Compound	Symmetry	System	Functional	Result
K4HgP2	R-3m	neutral phosphorus-site vacancy (VP), 28-atom cell	PBE+D3(BJ)	computed maximum bandgap in the neighbourhood of the Fermi energy 0.961 eV; computed energy separation between the highest filled and lowest empty states 0.000 eV
Li4Ti2SiGeO10	P-4m2	-	PBE+U	volume per atom 11 Å³/atom